Calculated properties

A neutral O vacancy (5-fold site) in Cd6SnO8 (space group Fm-3m) (30-atom cell, from the pure elements) was studied in DFT-HSE06 (remark: doubtful: it includes the strain energy of another functional's geometry), where its formation energy equals 3.53 eV.

Within r2SCAN-L, a neutral barium-site vacancy in BaCa3Sr2 (space group P4/mmm, no. 123) (24 atoms per supercell) is found to have an average DOS within approximately ±0.4 eV of the Fermi level of 1.506 states/eV per atom.

A neutral H interstitial in ZrNbTe4 (space group P-3m1) (24-atom cell, from the pure elements) was studied in rVV10, where its formation energy equals 0.13 eV.

A neutral gallium-on-zirconium antisite defect in GaZnZr4 (space group I422, no. 97) (24 atoms per supercell) was studied in r2SCAN+rVV10+SOC, where its average DOS within approximately ±0.4 eV of the Fermi level equals 0.919 states/eV per atom.

Cd2HgTe3 (space group P-4m2, no. 115) was studied in M06-HF, where its computed width of the largest electronic gap close to E_F equals 5.546 eV and its computed energy of the lowest unoccupied state relative to the highest occupied state equals 5.546 eV.

NiSbTe(001) surface (space group P213, no. 198) (thickness t = 9.4 Å) was studied in DFT-HSE06, where its electron work function equals 4.57 eV.

Within DFT-PBEsol, Co3RhSc2Sn2 (space group Fmmm, no. 69) is found to have a computed band gap of 0.00 eV.

AlAu2BaGa(100) surface (space group I-4m2, no. 119) (thickness t = 6.7 Å) was studied in PET-OMAD-S (machine-learned potential), where its surface energy γ equals 0.80 J/m2.

A neutral gallium-site vacancy (4-fold site) in Ga4MgO8Zn (space group C2/m, no. 12) (28 atoms per supercell) was studied in DFT-HSE06, where its net spin magnetic moment per cell equals 3 μ_B and its largest on-site spin moment equals 0.673 μ_B.

A neutral scandium-site vacancy (site 3 of 5) in AlN8Sc7 (space group P2/m, no. 10) (32-atom simulation cell, with respect to the elemental phases) was studied in DFT-r2SCAN, where its formation energy equals 10.36 eV.

Within vdW-DF-cx, Au2InSbSn2 (space group R3m, no. 160) is found to have an average DOS within approximately ±0.4 eV of the Fermi level of 0.417 states/eV per atom.

An indium-for-magnesium substitution in Cd3HgMg2Te6 (space group P-4m2, no. 115) (1 of 8 replaced) was studied in DFT-r2SCAN (remark: doubtful), where its substitutional energy equals 1.85 eV.

A neutral platinum-site vacancy in In6Pt (space group P4/mmm, no. 123) (28 atoms per supercell) was studied in DFT-r2SCAN, where its average DOS within approximately ±0.4 eV of the Fermi level equals 0.445 states/eV per atom.

Within DFT (LDA), Ge2Nb2SiTi3Zr (space group Amm2, no. 38) (remark: doubtful: it includes the strain energy of another functional's geometry) is found to have a mixing enthalpy with respect to P-62m Zr3Ti3Ge2Si and P-62m Nb3Ti3Ge2Si of -12.59 meV/atom.

Within PET-OMat-S (machine-learned potential), the (100) surface of HfTaC2 (space group P4/nmm) (4.8 Å film) is found to have a surface energy γ of 3.31 J/m2.

Within DFT (LDA), the (010) surface of Ag2SnSe3 (space group Fdd2) (12.8 Å film) is found to have a computed minimum direct energy gap of 0.343 eV.

AgLiMn2Se6Ti (space group P312, no. 149) was studied in DFT-PBEsol, where its E_form equals -0.65 eV/atom.

Within BEEF-vdW, a lithium-for-zinc substitution (site 1 of 2) in Cu13Zn3 (space group P-6m2, no. 187) (1 of 9 replaced) is found to have an average DOS within approximately ±0.4 eV of the Fermi level of 0.279 states/eV per atom.

A titanium-for-vanadium substitution in Mg3O8V2 (space group R-3m, no. 166) (1 of 4 replaced) was studied in DFT-r2SCAN, where its unit-cell parameter a equals 6.039 Å, its unit-cell edge length c equals 13.67 Å, its average distance from the impurity site to the 4 nearest atoms equals 1.824 Å and its ΔV_atom/V_atom equals 1.154 %.

Within DFT-PBEsol, a cadmium-for-silver substitution (3-fold site) in Ag2AsO6V (space group P-1, no. 2) (1 of 8 replaced) is found to have a net spin magnetic moment per cell of 1 μ_B and a largest on-site spin moment of 0.232 μ_B.

A molybdenum-for-magnesium substitution in gamma-Mg2O4Si (1 of 16 replaced) was studied in DFT-PBEsol, where its net spin magnetic moment per cell equals 2 μ_B and its largest on-site spin moment equals 1.255 μ_B.

Within DFT (LDA), Zr2SiGeO8 (space group I-4m2) is found to have an E_form of -3.24 eV/atom.

Within DFT-r2SCAN, a neutral cobalt-site vacancy (next to 5 Co, 2 Ni and 6 Ti) in Co6NiTi5 (space group C2/m, no. 12) (24 atoms per supercell) is found to have an average outward movement of the atoms coordinating the defect site of -0.036 Å and a largest displacement magnitude among host-lattice atoms of 0.316 Å.

AlB3NP3 (space group Amm2, no. 38) was studied in DFT-HSE06, where its E_form equals -0.49 eV/atom.

Within DFT-HSE06, a nitrogen-for-oxygen substitution (4-fold site) in As2BaO8Ti (space group P-3, no. 147) (1 of 24 replaced) is found to have a computed energy of the lowest unoccupied state relative to the highest occupied state of 1.917 eV, a net spin magnetic moment per cell of 1 μ_B and a largest on-site spin moment of 0.581 μ_B.

Within LAK, a chlorine-for-sulfur substitution (next to 4 Mg) in Cd3Mg3S2Se4 (space group P3m1, no. 156) (1 of 8 replaced) (remark: doubtful: it includes the strain energy of another functional's geometry) is found to have a substitutional energy of 1.34 eV.

Within MVS, a sheet of AsP3 (space group Cm) (2 layers) (remark: doubtful) is found to have an EA of 4.65 eV.

AuNb8(101) surface (space group I4/mmm, no. 139) (thickness t = 12.7 Å) was studied in DFT-HSE06, where its average DOS within approximately ±0.2 eV of the Fermi level equals 0.730 states/eV per atom.

A neutral cesium-site vacancy in CsRbS4Sb2 (space group C2, no. 5) (32 atoms per supercell) was studied in DFT-HSE06, where its computed width of the largest electronic gap close to E_F equals 2.470 eV and its computed energy of the lowest unoccupied state relative to the highest occupied state equals 0.000 eV.

A germanium-for-antimony substitution (site 2 of 2) in Sb6ScY5 (space group C2/m, no. 12) (1 of 18 replaced) was studied in DFT-HSE06, where its average DOS within approximately ±0.4 eV of the Fermi level equals 0.128 states/eV per atom.

Cd2MgO4Zn(010) surface (space group C2/m, no. 12) (thickness t = 4.7 Å) was studied in HISS, where its EA equals 4.08 eV.

BaCuGa2Pd(110) surface (space group P4/nmm, no. 129) (thickness t = 10.9 Å) was studied in DFT-r2SCAN, where its electron work function equals 3.18 eV.